Calculated properties

## Sc₂ZrZn (#123), neutral Zn vacancy defect (VZn), relative to the pure elements, supercell of 32 atoms
PET-MAD-S 1.6 (machine-learned potential) results
E_f: 1.51 eV

## Ba₂RhIr₃Sn₄ (#115), neutral Sn vacancy defect (VSn) (site 3 of 3), relative to the pure elements, supercell of 30 atoms
GGA-PBEsol results
E_f: 3.20 eV

## AlB2N3 (Pm), neutral N vacancy (site 2 of 6), 48-atom cell, from the pure elements
LDA results
remark: doubtful: it includes the strain energy of another functional's geometry
E_f: 6.15 eV

## CdZn₃SnO₆ (#160), neutral O vacancy defect (VO) (next to 1 Zn), relative to the pure elements, supercell of 33 atoms
HSE results
remark: doubtful: it includes the strain energy of another functional's geometry
E_f: 2.92 eV

## Zr4CuP (P4/mcc), neutral P-on-Cu antisite, 24-atom cell, from the pure elements
MACE-MPA-0 (machine-learned potential) results
E_f: -3.26 eV

## Ta₃W₂Mo₄ (#164), neutral W vacancy defect (VW), relative to the pure elements, supercell of 36 atoms
r²SCAN results
E_f: 5.00 eV

## VMo₂NbSe₈ (#187), neutral Se vacancy defect (Va_Se) (site 1 of 4), relative to the pure elements, supercell of 36 atoms
PET-OMat-S (machine-learned potential) results
remark: doubtful: it includes the strain energy of another functional's geometry
E_f: 3.04 eV

## CaPt₃Al₂ (#191), neutral Pt vacancy defect (VPt), relative to the pure elements, supercell of 36 atoms
GGA-PBEsol results
E_f: 2.50 eV

## Sr₂CaPt₄Ga₃ (#115), neutral Pt vacancy defect (VPt) (site 1 of 3), relative to the pure elements, supercell of 30 atoms
GGA-PBEsol results
E_f: 1.76 eV

## Mn₂CoSi (#139), neutral Co vacancy defect (VCo), relative to the pure elements, supercell of 32 atoms
GGA-PBEsol results
remark: doubtful
E_f: 1.07 eV

## Sr₂Mg₅Si₃ (#99), neutral Si-on-Mg antisite (SiMg) (8-fold site), relative to the pure elements, supercell of 30 atoms
r²SCAN results
E_f: 0.56 eV

## Ga6P2AsSb3 (P1), neutral Ga vacancy (site 1 of 6), 24-atom cell, from the pure elements
GGA-PBEsol results
remark: doubtful
E_f: 2.59 eV

## Ga₉NAs₈ (#157), neutral Ga vacancy defect (VGa) (site 2 of 4), relative to the pure elements, supercell of 36 atoms
HSE results
remark: doubtful: it includes the strain energy of another functional's geometry
E_f: 3.62 eV

## VMnNi₁₄ (#123), neutral Mn-on-Ni antisite (Mn_Ni) (site 2 of 5), relative to the pure elements, supercell of 32 atoms
SevenNet-l3i5 (machine-learned potential) results
E_f: -0.33 eV

## K₂ZnO₂ (#72), neutral Kr interstitial (Krᵢ), relative to the pure elements, supercell of 30 atoms
vdW-DF3-opt2 results
remark: doubtful: it includes the strain energy of another functional's geometry
E_f: 2.77 eV

## Ag₆Sn₅ (#12), neutral Sn vacancy defect (VSn) (4-fold site), Ag-rich case, periodic cell with 33 atoms
GGA-PBEsol results
remark: doubtful
E_f: 0.74 eV